trigonal In8P4As3Sb (P3m1), Se dopant on an As site (Se(As)) (site 3 of 3), 1 in 9
functional: HSE06 hybrid DFT
ΔE_sub: 0.3 eV

Ba4CuZn (P4/mmm)
functional: DFT (PBEsol)
elastic stiffness constant C33: 26.67 GPa
elastic stiffness constant C44: 8.48 GPa
polycrystalline Poisson's ratio ν (Hill average): 0.236
longitudinal sound speed in the polycrystalline material: 2.510 km s⁻¹
aggregate shear-wave velocity VS: 1.475 km s⁻¹
elastic Debye temperature θD: 144.1 K

PbS2, thin (010)-oriented layer, about 10 Å thick, with Mn for the outermost Pb
functional: HSE06 hybrid DFT
magnetization M: 1.1 Bohr magnetons per atom

NaLi2InF6 (R3)
functional: HSE06 hybrid DFT
calculated maximum gap around the Fermi energy: 7.750 eV
calculated highest occupied to lowest unoccupied eigenvalue gap: 7.750 eV

Au5Cu3 (Cmmm), neutral Au vacancy (site 2 of 3), 32-atom cell
functional: rev-vdW-DF2
electronic density of states near the Fermi level (within about 0.4 eV): 0.303 states/eV per atom

Li2CaBr4 (C2/m)
functional: PET-OMat-S (machine-learned potential)
average volume per atom: 30 Å^3/atom

rhombohedral Pb2TiSnO6 (R3), neutral missing Pb atom (V(Pb)) (site 2 of 2), 30-atom cell, from the pure elements
functional: HSE06 hybrid DFT
remark: doubtful: it relaxed to a cell whose proportions differ from the given one's by over 8%
formation enthalpy: 4.6 eV

monoclinic CuGe2P3 (Cc), Si dopant on a Ge site (Si(Ge)) (site 1 of 2), 1 in 12
functional: HSE06 hybrid DFT
calculated maximum gap around the Fermi energy: 0.697 eV
calculated highest occupied to lowest unoccupied eigenvalue gap: 0.697 eV
experiment: undoped CuGe2P3 (phase not stated): band gap = 0.9 eV (298 K)

monoclinic Fe4Pt3Pd2(001) slab (C2/m), 15.3 Å film
functional: r2SCAN meta-GGA
magnetization M: 1.7 Bohr magnetons per atom

Mo12IrNiAl2 (Pmm2), neutral Al vacancy (site 1 of 2), 32-atom cell
functional: BEEF-vdW
remark: doubtful: the average over energy may be far from the value at the Fermi level itself, and can even change the other way
electronic density of states near the Fermi level (within about 0.4 eV): 0.896 states/eV per atom

monoclinic In3GaTe3Se (Pm)
functional: MACE-MPA-0+D3(BJ) (machine-learned potential)
ΔEf: -0.3 eV per atom

monoclinic Ga2S3 (Cm)
functional: r2SCAN meta-GGA
remark: doubtful: it includes the strain energy of another functional's geometry
ΔEf: -0.8 eV per atom
experiment: Ga2S3 (Cc): formation enthalpy = -516.3 kJ/mol (298 K)

orthorhombic Nb2CuSi2(100) slab (Immm), 7.3 Å film
functional: r²SCAN+SOC
calculated Eg: 0.0 eV

RhAs, (100) film, about 11 Å thick
functional: DFT-LDA
electronic density of states near the Fermi level (within about 0.2 eV): 0.669 states/eV per atom

monoclinic LaSc2Rh9 (C2/m)
functional: HSE06 hybrid DFT
electronic density of states near the Fermi level (within about 0.4 eV): 0.660 states/eV per atom

monoclinic Cd4Zn3SeS6 (C2), middle pair
functional: HSE06 hybrid DFT
calculated maximum gap around the Fermi energy: 2.234 eV
calculated highest occupied to lowest unoccupied eigenvalue gap: 2.234 eV
defect–defect interaction energy (negative if attractive): 0.004 eV